Simulation summary

Within r2SCAN+rVV10, tetrakis(dimethylamido)hafnium adsorbed on a full inhibitor layer of benzotriazole (bound by benzotriazole + OH* → C6H4N3* + H2O; 2.1 per nm²) on a-SiO2 slab with 4.1 surface OH per nm² (1.45 nm² cell) (remark: one patch of a glass that a learned potential made; the slab has a lower form) is found to have a shortest distance from the molecule's H to an inhibitor's N of 2.53 Å, a height of the precursor's Hf relative to the undisturbed layer's topmost non-H atom of 0.5 Å and a net Bader charge on the adsorbed molecule of 0.02 e.

Within PBE0-D3(BJ), gaseous ZnCl2(NHMe2) is found to have a r(Zn-Cl) between the central atom and the ligand of 2.131 Å, a r(Zn-N) between the central atom and the ligand of 2.097 Å, an IAO atomic charge at the Zn center of 1.37 e and a net atomic charge of the central zinc atom by Bader partitioning of 1.13 e.

A surface Ga atom (bonded to 4 O, and to Cl of the adsorbate; 2.0 Å below the adsorbate-free surface's top heavy atom) beside intact adsorbed AlCl3 on amorphous InGaZnO4 surface with OH at an areal density of 6.9 nm⁻² (coverage 0.86 per nm²) was studied in PBEsol ΔSCF on r2SCAN+rVV10 geometries (remark: its lab check passed, but had no case like this; one small patch, and a learned potential made the glass; the surface is metastable, as it has a lower form; a bond of the surface opens), where its Ga 2p3/2 core-level shift with respect to the substrate line equals 0.97 eV.

a single GaS sheet on a polar monolayer Ga2S3 substrate of the α-In2Se3 structure type (1×1 on 1×1 cells, the polar layer strained to fit, the polar layer's dipole away from GaS, which lies on its sixfold side) was studied in rev-vdW-DF2 (remark: not checked against measurements), where its energy per unit area required to separate the layers equals 16.68 meV Å⁻², its interlayer separation measured between the facing planes of atoms equals 3.070 Å and its step in the planar-averaged electrostatic potential, upper vacuum minus lower equals -1.367 V.

Within TASK on r2SCAN geometries, F-43m 3C-SiC with 0.926% Ga occupancy of the C site (4.5×10²⁰ cm⁻³) (periodic array of neutral dopants, at the undoped r2SCAN lattice, no spin-orbit coupling) (remark: not checked against measurements) is found to have a band velocity relative to the undoped band's (corrected for the array's band folding, valence band, at the level that one hole per dopant would reach) of 0.97, a spectral weight kept by the valence band after unfolding, at the nominal EF for one hole per dopant of 79 %, a share of the band on Ga (valence band, at the level that one hole per dopant would reach) of 0.4 % and a share of the band on the replaced atom before doping (valence band, at the level that one hole per dopant would reach) of 0.7 %.

the elementary step MoO(CH3)Cl* + * → MoOCl* + CH3* on Mo(110) was studied in rev-vdW-DF2 (remark: an earlier saddle may be higher), where its d(Mo–C) at the transition state for the bond being cleaved equals 3.00 Å, its modulus of the imaginary harmonic frequency of the transition structure on a rigid slab equals 126 1/cm, its net Bader charge on the adsorbate in the activated complex equals -1.62 e and its ZPE correction to the forward barrier equals -0.01 eV.

Within LAK on r2SCAN geometries, an O atom (bonded to 3 In and 1 Zn; to 2 In and 1 Zn without the defect; 3.06 Å from the defect) at an O vacancy holding one H (charge +1; as H on metal; the missing O was bonded to 3 In and 1 Ga; nearest metals In at 2.0 Å, In at 2.2 Å, In at 2.3 Å, Ga at 2.8 Å and Zn at 3.2 Å) in amorphous In-Ga-Zn oxide (In:Ga:Zn = 3:1:2) (remark: such values missed their lab check; a learned potential made the glass; the sign means little, as η is near 1) is found to have a NQCC C_Q for ¹⁷O of 2.65 MHz.

atomic O on the hydroxylated monoclinic ZrO2(001) surface carrying 7.5 bridging OH groups per nm² (coverage 0.93 per nm²) was studied in r2SCAN+rVV10 (remark: a bond of the surface opens), where its shortest O(adsorbate)-Zr(surface) bond length equals 2.16 Å and its minimum O–O bond length, adsorbate to surface equals 1.46 Å.

Within PBEsol, the band of the wag of SiH2 bonded to Cl and O (mixed with the scissor of SiH2 bonded to Cl and O; bend of OH bonded to two Al; one mode per cell) at the reacting site after the step O-H* + SiH2Cl2 → O-SiH2Cl* + HCl on OH-terminated α-Al2O3(0001) with 15.3 bridging OH nm⁻² (1.4 nm² cell) (remark: not checked against measurements; the product may have lower forms) is found to have an infrared band strength per cell for out-of-plane polarisation of 2.9 km/mol.

the gas-phase reaction Pb(OEt)2 → Pb(OEt) + OEt was studied in a collision-limit estimate on CCSD(T)//PBE0-D3(BJ) (remark: not checked against measurements), where its log10 of the upper limit to the high-pressure-limit rate constant (s⁻¹) at 200 °C equals -11.2, its log10 of the upper limit to the high-pressure-limit rate constant (s⁻¹) at 300 °C equals -5.7 and its log10 of the upper limit to the high-pressure-limit rate constant (s⁻¹) at 400 °C equals -1.9.

Within RPBE + a wind-force scattering model, the vacancy-mediated jump of one Nb solute atom into an adjacent vacant Ru site in ruthenium metal in P63/mmc (2.7 Å jump with fractional vector 1, 1, 0) (remark: the same calculation in r2SCAN missed its lab check; its sign is often wrong in transition metals) is found to have a wind effective valence times resistivity, K, with the current parallel to the atomic jump (negative sign for a wind force along the electron flow) of 109 μΩ cm.

Within LAK + Boltzmann transport with a constant mean free path, SrPtGe3 in I4mm (r2SCAN structure) (remark: not checked against measurements) is found to have an orbital magnetoresistance with the field perpendicular to the current (three-axis average, field × mean free path = 100 T nm) of 1.5 %, an orbital magnetoresistance with the field perpendicular to the current (three-axis average, field × mean free path = 1000 T nm) of 38 %, a relative resistivity change from orbital motion in a longitudinal magnetic field, averaged over three axes at Bℓ = 100 T nm of 0.62 % and a relative resistivity change from orbital motion in a longitudinal magnetic field, averaged over three axes at Bℓ = 1000 T nm of 12 %.

the gas-phase reaction SiH3(NHEt) → SiH3(NH2) + C2H4 was studied in transition-state theory on CCSD(T)//PBE0-D3(BJ) (remark: not checked against measurements), where its log10(k∞/s⁻¹) at 200 °C equals -20.0, its log10(k∞/s⁻¹) at 300 °C equals -14.2 and its log10(k∞/s⁻¹) at 400 °C equals -10.0.

Within HSE06-D3//r2SCAN+rVV10, Si2H6 adsorbed on bare Si0.5Ge0.5(100), with buckled dimers (p(2×2)) (coverage 0.82 per nm², reacted: split into SiH3 (on Si) and SiH3 (on Ge), 1 Si-Si bond opened) (remark: the same calculation in r2SCAN+rVV10 missed its lab check; one random arrangement of the alloy; other products may be lower) is found to have an E_ads for reactive adsorption from the gas phase (negative if exothermic) of -2.39 eV.

the aqueous cleavage of the Si-O bond of Si(OH)-O at a corner of the cage Si4O6, whose other corners bear H (a cluster model of SiO2) by acid hydrolysis with H3O⁺ (3 further explicit waters, etchant at 1 mol/L, associative path) was studied in LC-ωPBE-D3(BJ)/SMD//B3LYP-D4 (remark: this method missed its lab check; probably too high, as the hydronium must stay beside the bond), where its relative Gibbs energy of the pre-reactive complex (25 °C, separated reactants as zero) equals 32.5 kJ mol⁻¹, its free energy of the Si–O bond-forming transition state TS1 relative to the isolated reactants at 25 °C equals 72.1 kJ mol⁻¹, its ΔGIM relative to the sum of the isolated reactants (adduct intermediate, T = 25 °C) equals 57.5 kJ mol⁻¹, its Gibbs free energy ΔG at 25 °C of the second transition state, involving cleavage of the Si–O bond and 2 hydrogen transfers, referenced to infinitely separated reactants equals 66.3 kJ mol⁻¹ and its ΔG of the product complex vs. separated reactants (25 °C) equals -21.5 kJ mol⁻¹.

Within HSE06 (relaxed in HSE06), interstitial H in amorphous In-Ga-Zn oxide (In:Ga:Zn = 4:1:1) (174-atom sample no. 4) (remark: a learned potential made the glass; not checked against measurements; the RPA puts such levels lower in energy) is found to have a level depth EC − ε(+1/-1) with each charge at its own most stable site (charge -1 limited to the hydride form) of -1.11 eV and a defect level +1/-1 below EC (positive = below the CBM), with each charge state at its minimum-energy site of -0.83 eV.

The perfect screw dislocation in ZnTe in F-43m (Burgers vector 1/2⟨110⟩, line along ⟨110⟩, lowest core structure found, dipole array with cores 21 Å apart) was studied in r²SCAN (remark: not checked against measurements), where its minimum Zn-Te bond length in the core equals 2.50 Å and its upper limit of the zinc–tellurium bond lengths at the core equals 2.80 Å.

the gas-phase EI fragmentation pathway Al(CF3)Cl2 + e⁻ → [AlCl2]⁺ + CF3 + 2e⁻ was studied in CCSD(T)//ωB97X-D3(BJ) (remark: not checked against measurements), where its thermodynamic energy threshold E_thr at 0 K equals 11.13 eV.

electron ionization of gaseous ScH2(NH2) with neutral loss of ScH2 to leave NH2⁺ and 2 free electrons was studied in r2SCAN-D4//ωB97X-D3(BJ) (remark: not checked against measurements), where its thermodynamic energy threshold E_thr at 0 K equals 15.33 eV.

Within HSE06+D3(BJ), an O vacancy near the a-SiO2/monolayer-MoS2 interface (2.5 Å into the amorphous SiO2 from interface 1, total charge 0, reaction: Si-Si + H2 → Si-H + H-Si) (remark: one path at one site in one model; an end point may not be fully relaxed; not checked against measurements) is found to have an EIS relative to neutral site + H2(g) of -0.18 eV, an energy of the transition state with respect to the neutral site plus free H2 of 1.77 eV and a relative energy of the final state (zero: separated neutral site and H2 gas molecule) of -1.74 eV.

Within r2SCAN+rVV10, HCl adsorbed on β-Si3N4(0001) with 6.0 Cl and 6.0 NH per nm² (coverage 0.67 per nm², intact) is found to have an E_def(surface) of 0.00 eV, an adsorbate distortion energy of 0.00 eV, an interaction term of the adsorption energy, with adsorbate and surface in their deformed geometries of -0.16 eV, a nonlocal correlation contribution to the adsorption energy (dispersion) of -0.08 eV, a change in zero-point energy upon adsorption of 0.03 eV and a highest harmonic wavenumber of the adsorbate of 2878 1/cm.

missing O atom with 2 H atoms added, near the boundary of amorphous HfO2 on amorphous InGaZnO4 (2.4 Å into the amorphous InGaZnO4 from interface 1) was studied in HSE06 (remark: one site in one model), where its net spin moment of the cell at charge +2 equals 0.00 μ_B.

Within PBE0-D3(BJ), gaseous Ni(Me-amd)2 (Me-amd: N,N'-dimethylacetamidinato) is found to have an electric dipole moment of 0.00 D, a HOMO energy level of -4.96 eV, a calculated HOMO-LUMO separation of 4.73 eV, a zero-point vibrational energy of 689.1 kJ mol⁻¹, a S°(298 K) of 563 J/(mol K) and a strongest infrared absorption peak, harmonic wavenumber of 1615 1/cm.

the reaction CoH* → Co* + H* on Si-terminated CoSi2(111) was studied in RPBE//rev-vdW-DF2 (remark: this method puts whole depositions too far uphill), where its reaction energy E_rxn, non-interacting separate adsorbates equals -0.20 eV.

a two-layer SnSe2 slab with parallel orientation and AbC-AbC stacking order (sites lettered from the bottom, anions in capitals) was studied in HSE06 on r2SCAN+rVV10 geometries (remark: not checked against measurements), where its calculated band gap equals 1.4 eV.

Within PBEsol, an ordered alloy with Zn substituting for 1 of 8 Ga atoms in gallium(III) arsenide in F-43m (neutral Ga7ZnAs8 cell of symmetry F-43m, in shear on (111) along [11-2], other stresses relaxed) is found to have a Cauchy shear stress at 21% shear strain of 4.22 GPa, a Cauchy shear stress at 24.5% shear strain of 4.58 GPa, a Cauchy shear stress at 28% shear strain of 4.84 GPa, a Cauchy shear stress at 31.5% shear strain of 4.93 GPa, a Cauchy shear stress at 35% shear strain of 4.83 GPa and a Cauchy shear stress at 38.5% shear strain of 4.61 GPa.

the gas-phase reaction La(dmap)3 + H2O → La(OH)(dmap)2 + Hdmap (dmap: 1-dimethylamino-2-propoxo) was studied in transition-state theory on ωB97M-V//PBE0-D3(BJ) (remark: not checked against measurements; the saddle lies below the separated products; the reactants first form a complex; the barrier from the reactants' complex may be much higher), where its log10 of the reaction frequency per molecule (s⁻¹) in 100 Pa of co-reactant at 200 °C equals 4.5, its log10 of the reaction frequency per molecule (s⁻¹) in 100 Pa of co-reactant at 300 °C equals 5.4 and its log10 of the reaction frequency per molecule (s⁻¹) in 100 Pa of co-reactant at 400 °C equals 6.1.

Within rev-vdW-DF2, the band of the antisymmetric C-H stretch of CH3 bonded to Si (6 modes per cell) at the reacting site after the step O-H* + SiMe3(NMe2) → O-SiMe3* + HNMe2 on hydroxylated MgO(111), with 13.1 bridging OH per nm² (0.9 nm² cell) (remark: such values missed their lab check in r2SCAN+rVV10; the product may have lower forms) is found to have a harmonic band position averaged over modes with intensities as weights of 2989 1/cm.

Within PBEsol + non-self-consistent spin-orbit coupling on rescaled r2SCAN geometries, a freestanding 1.85-nm-thick (100)-oriented thin film of elemental silver in Fm-3m (9 atomic layers, 300 K, current along [011]) (remark: not checked against measurements) is found to have a width-normalized ballistic conductance of 20.9 G₀/nm, a specific ballistic conductance Gb/A of 0.887 ×10¹⁵ S/m², a conductance per unit cross section relative to bulk in the ballistic limit of 0.960 and a relative conductivity σ/σ_bulk (constant-τ approximation, same τ for both) of 0.899.

The reaction [C2F3O2]* + Hf(NMe2)4 → NMe2* + [C2F3O2]Hf(NMe2)3* (Hf(NMe2)4 = tetrakis(dimethylamido)hafnium) at a full inhibitor layer of CF3COOH (bound by CF3COOH + OH* → C2O2F3* + H2O; 4.2 per nm²), less one molecule per cell, on a-HfO2 slab with 6.7 surface OH per nm² (1.19 nm² cell) was studied in ωB97M-V//r2SCAN+rVV10 (remark: not checked against measurements; from a constrained structure, not a true saddle; one patch of a glass that a learned potential made; the constraint may raise the top), where its ETS relative to the separated reactants equals -0.69 eV and its energy barrier with respect to the adsorbed state equals 0.32 eV.

Within r2SCAN+rVV10, scandium-doped Hf0.5Zr0.5O2, monoclinic P21/c polymorph, 6.25% cation-site substitution, 1.56% of O sites vacant as compensation (clamped to the polar phase's (111) plane at +2% biaxial strain, in its own lowest orientation, one quasi-random Hf15Zr15Sc2O63 cell) (remark: not checked against measurements) is found to have a total energy relative to the ferroelectric orthorhombic (Pca2_1) film of -8.8 meV per formula unit.

Within a collision-limit estimate on ωB97M-V//PBE0-D3(BJ), the gas-phase reaction TeMe(OiPr) → TeMe + OiPr (remark: not checked against measurements; spin-orbit coupling is treated only roughly) is found to have a log10 of the upper limit to the high-pressure-limit rate constant (s⁻¹) at 200 °C of -4.9, a log10 of the upper limit to the high-pressure-limit rate constant (s⁻¹) at 300 °C of -0.8 and a log10 of the upper limit to the high-pressure-limit rate constant (s⁻¹) at 400 °C of 2.1.